{"compound": "H(ads) on Ru(10-15) with 2.4 C5H4Et(ads) per nm² already present", "system": "supercell area of 1.69 nm²", "method": "rev-vdW-DF2", "sum of net atomic Bader charges over the adsorbate [e]": -0.26, "adsorbate-induced work function change [eV]": -0.01, "highest-frequency harmonic mode of the adsorbate [1/cm]": 1170}
{"compound": "hexafluorobutadiene adsorbed on dried amorphous SiO2, with strained, exposed Si and 1.4 free OH per nm²", "system": "associative (non-dissociative) adsorption at 0.69 nm⁻²", "method": "r²SCAN+rVV10", "remark": "one small patch, and a learned potential made the glass; the surface is metastable, as it has a lower form; at best metastable, as a reacted form is lower in r2SCAN+rVV10", "adsorbate charge state from Bader charge analysis (net charge, electron gain negative) [e]": -0.04, "ΔE_vac on adsorption [eV]": -0.01}
{"compound": "SiHF adsorbed on the Rh(111) surface", "method": "rev-vdW-DF2", "sum of net atomic Bader charges over the adsorbate [e]": 0.58, "ΔΦ (after minus before adsorption) at one adsorbate per 1.01 nm² [eV]": 0.16, "highest-frequency harmonic mode of the adsorbate [1/cm]": 2081}
{"compound": "BHI adsorbed on the Mo(110) surface", "method": "rev-vdW-DF2", "remark": "some starts fell apart, so it may be short-lived", "sum of net atomic Bader charges over the adsorbate [e]": -0.72, "ΔΦ (after minus before adsorption) at one adsorbate per 1.12 nm² [eV]": -0.23, "highest-frequency harmonic mode of the adsorbate [1/cm]": 2066}
{"compound": "CH₃NC(CH₃)(O)NCH₃ adsorbed on the Ir(111) surface", "method": "rev-vdW-DF2", "sum of net atomic Bader charges over the adsorbate [e]": -0.67, "ΔΦ (after minus before adsorption) at one adsorbate per 1.03 nm² [eV]": -1.28, "highest-frequency harmonic mode of the adsorbate [1/cm]": 3056}
{"compound": "TiCl₄ on non-crystalline Al₂O₃ with 7.2 F per nm²", "system": "associative (non-dissociative) adsorption at 0.90 nm⁻²", "method": "r²SCAN+rVV10", "remark": "partly dissociated, with a bond stretched by over 18%; one small patch, and a learned potential made the glass; the surface is metastable, as it has a lower form; a bond of the surface opens", "adsorbate charge state from Bader charge analysis (net charge, electron gain negative) [e]": -0.42, "ΔE_vac on adsorption [eV]": 0.15}
{"compound": "AlCl₃-adsorbed hydroxylated m-HfO₂ (-111) surface, 2.3 bridging and 2.3 terminal OH groups/nm²", "system": "associative (non-dissociative) adsorption at 0.76 nm⁻²", "method": "r²SCAN+rVV10", "adsorbate charge state from Bader charge analysis (net charge, electron gain negative) [e]": 0.14, "ΔE_vac on adsorption [eV]": 1.10}
{"compound": "Co(EtCp)2 adsorbed on bare Cu(111)", "system": "associative (non-dissociative) adsorption at 0.67 nm⁻²", "method": "r²SCAN+rVV10", "adsorbate charge state from Bader charge analysis (net charge, electron gain negative) [e]": 0.52, "work function shift upon adsorption [eV]": -2.03, "modulus of the adsorbate's Hirshfeld-projected spin magnetic moment [Bohr magnetons]": 0.00}
{"compound": "adsorbed SiHCl on silicon-terminated MoSi₂(10-11) (hexagonal polymorph)", "method": "rev-vdW-DF2", "sum of net atomic Bader charges over the adsorbate [e]": -0.06, "ΔΦ (after minus before adsorption) at one adsorbate per 1.07 nm² [eV]": 0.09, "highest-frequency harmonic mode of the adsorbate [1/cm]": 2123}